DFT results

Sr3CaIrO6 [R-3c] | r²SCAN | principal EFG component Vzz at the Ir site -28.7 ×10²¹ V/m² | quadrupole asymmetry parameter for iridium 0.37 | magnitude of CQ(Ir) 565 MHz | Ir NQR frequency ν_NQR (highest line) 289 MHz
Rb2HgNbBr6 [R-3m] | r²SCAN+rVV10 | principal EFG component Vzz at the Hg site -4.29 ×10²¹ V/m² | quadrupole asymmetry parameter for mercury 0.14 | magnitude of CQ(Hg) 40.1 MHz | Hg NQR frequency ν_NQR (highest line) 20.1 MHz
CaAu4Sb [F-43m] | r²SCAN | principal EFG component Vzz at the Au site -26.4 ×10²¹ V/m² | quadrupole asymmetry parameter for gold 0.00 | magnitude of CQ(Au) 349 MHz | Au NQR frequency ν_NQR (highest line) 175 MHz
monoclinic HgFe2Cl8 [C2/m, #12] | r²SCAN+U+rVV10 | principal EFG component Vzz at the Hg site -5.91 ×10²¹ V/m² | quadrupole asymmetry parameter for mercury 0.04 | magnitude of CQ(Hg) 55.3 MHz | Hg NQR frequency ν_NQR (highest line) 27.7 MHz
trigonal AgCoIrO6 [P-31c, #163] | r²SCAN+U | principal EFG component Vzz at the Ir site -2.24 ×10²¹ V/m² | quadrupole asymmetry parameter for iridium 0.62 | magnitude of CQ(Ir) 44.2 MHz | Ir NQR frequency ν_NQR (highest line) 23.5 MHz
triclinic Tl2HgPaBr6 [P1, #1] | r²SCAN+rVV10 | principal EFG component Vzz at the Hg site -5.95 ×10²¹ V/m² | quadrupole asymmetry parameter for mercury 0.11 | magnitude of CQ(Hg) 55.7 MHz | Hg NQR frequency ν_NQR (highest line) 27.9 MHz
tetragonal Pd2PtAgB [P4/mmm, #123] | r²SCAN | principal EFG component Vzz at the Pd site 1.55 ×10²¹ V/m² | quadrupole asymmetry parameter for palladium 0.20 | magnitude of CQ(Pd) 24.7 MHz | Pd NQR frequency ν_NQR (highest line) 7.37 MHz | principal EFG component Vzz at the Pt site -14.2 ×10²¹ V/m² | quadrupole asymmetry parameter for platinum 0.00
orthorhombic YAuSi [Pmmm, #47] | r²SCAN | principal EFG component Vzz at the Au site 36.2 ×10²¹ V/m² | quadrupole asymmetry parameter for gold 0.05 | magnitude of CQ(Au) 479 MHz | Au NQR frequency ν_NQR (highest line) 240 MHz | quadrupole asymmetry parameter for silicon 0.63
rhombohedral Sr3Pt7Au2 [R-3m, #166] | r²SCAN | principal EFG component Vzz at the Au site -27.4 ×10²¹ V/m² | quadrupole asymmetry parameter for gold 0.00 | magnitude of CQ(Au) 362 MHz | Au NQR frequency ν_NQR (highest line) 181 MHz
tetragonal Ir2CrGa [I4/mmm, #139] | r²SCAN | principal EFG component Vzz at the Ir site 17.9 ×10²¹ V/m² | quadrupole asymmetry parameter for iridium 0.03 | magnitude of CQ(Ir) 353 MHz | Ir NQR frequency ν_NQR (highest line) 176 MHz
tetragonal SrAu2F8 [I-4, #82] | r²SCAN | principal EFG component Vzz at the Au site -18.5 ×10²¹ V/m² | quadrupole asymmetry parameter for gold 0.20 | magnitude of CQ(Au) 245 MHz | Au NQR frequency ν_NQR (highest line) 123 MHz
tetragonal Sc5Rh4Au [P4/mmm, #123] | r²SCAN | principal EFG component Vzz at the Au site 2.02 ×10²¹ V/m² | quadrupole asymmetry parameter for gold 0.00 | magnitude of CQ(Au) 26.7 MHz | Au NQR frequency ν_NQR (highest line) 13.3 MHz
monoclinic Ba8PdPtAu2 [P2/m, #10] | r²SCAN | principal EFG component Vzz at the Pt site 5.16 ×10²¹ V/m² | quadrupole asymmetry parameter for platinum 0.78
orthorhombic ZrNiPt [Cmcm, #63] | r²SCAN | principal EFG component Vzz at the Pt site 19.9 ×10²¹ V/m² | quadrupole asymmetry parameter for platinum 0.85
orthorhombic Ca2AgAu2 [Immm, #71] | r²SCAN | principal EFG component Vzz at the Au site 27.6 ×10²¹ V/m² | quadrupole asymmetry parameter for gold 0.46 | magnitude of CQ(Au) 365 MHz | Au NQR frequency ν_NQR (highest line) 189 MHz
monoclinic NiCu8Au2 [C2/m, #12] | r²SCAN | principal EFG component Vzz at the Au site -1.96 ×10²¹ V/m² | quadrupole asymmetry parameter for gold 0.31
tetragonal Ti2FePt [P4/mmm, #123] | r²SCAN | principal EFG component Vzz at the Pt site -17.0 ×10²¹ V/m² | quadrupole asymmetry parameter for platinum 0.00
orthorhombic Ba6RhPt [Amm2, #38] | r²SCAN+rVV10 | principal EFG component Vzz at the Rh site -4.88 ×10²¹ V/m² | quadrupole asymmetry parameter for rhodium 0.35 | principal EFG component Vzz at the Pt site -23.3 ×10²¹ V/m² | quadrupole asymmetry parameter for platinum 0.35
Zr3AuO [Cmcm] | r²SCAN | principal EFG component Vzz at the Au site 34.5 ×10²¹ V/m² | quadrupole asymmetry parameter for gold 0.35 | magnitude of CQ(Au) 456 MHz | Au NQR frequency ν_NQR (highest line) 233 MHz | quadrupole asymmetry parameter for oxygen 0.09
orthorhombic PtCu5Au6 [Immm, #71] | r²SCAN | principal EFG component Vzz at the Pt site -4.81 ×10²¹ V/m² | quadrupole asymmetry parameter for platinum 0.20
LaIr2Al3 [P6/mmm] | r²SCAN | principal EFG component Vzz at the Ir site 3.13 ×10²¹ V/m² | quadrupole asymmetry parameter for iridium 0.00
Zr5Co4Pt [P4/mmm] | r²SCAN | principal EFG component Vzz at the Pt site -15.0 ×10²¹ V/m² | quadrupole asymmetry parameter for platinum 0.00
Sr2PtCuGa4 [Amm2] | r²SCAN | principal EFG component Vzz at the Pt site 14.2 ×10²¹ V/m² | quadrupole asymmetry parameter for platinum 0.55
orthorhombic Y2IrSn6 [Cmmm, #65] | r²SCAN | principal EFG component Vzz at the Ir site -3.97 ×10²¹ V/m² | quadrupole asymmetry parameter for iridium 0.28 | magnitude of CQ(Ir) 78.4 MHz | Ir NQR frequency ν_NQR (highest line) 39.7 MHz
tetragonal Mg2IrAu [P4/mmm, #123] | r²SCAN | principal EFG component Vzz at the Ir site -10.4 ×10²¹ V/m² | quadrupole asymmetry parameter for iridium 0.00
Pt3CuAu2 [P-3m1] | r²SCAN | principal EFG component Vzz at the Au site -0.62 ×10²¹ V/m² | quadrupole asymmetry parameter for gold 0.00
monoclinic Fe5Pd5Pt2 [C2/m, #12] | r²SCAN | principal EFG component Vzz at the Pt site 7.57 ×10²¹ V/m² | quadrupole asymmetry parameter for platinum 0.77
tetragonal Ti2TaAuC [P4/mmm, #123] | r²SCAN | principal EFG component Vzz at the Au site 5.17 ×10²¹ V/m² | quadrupole asymmetry parameter for gold 0.00 | magnitude of CQ(Au) 68.3 MHz | Au NQR frequency ν_NQR (highest line) 34.2 MHz
orthorhombic Ta14NbIr [Cmmm, #65] | r²SCAN | principal EFG component Vzz at the Ir site -3.35 ×10²¹ V/m² | quadrupole asymmetry parameter for iridium 0.69
rhombohedral SrIrO3 [R-3c, #167] | r²SCAN | principal EFG component Vzz at the Ir site 6.93 ×10²¹ V/m² | quadrupole asymmetry parameter for iridium 0.00
FeNi14Ir [Amm2] | r²SCAN | principal EFG component Vzz at the Ir site 3.83 ×10²¹ V/m² | quadrupole asymmetry parameter for iridium 0.82 | magnitude of CQ(Ir) 75.6 MHz | Ir NQR frequency ν_NQR (highest line) 41.9 MHz
Ag3AuO2 [R-3m] | r²SCAN | principal EFG component Vzz at the Au site -35.4 ×10²¹ V/m² | quadrupole asymmetry parameter for gold 0.00 | magnitude of CQ(Au) 468 MHz | Au NQR frequency ν_NQR (highest line) 234 MHz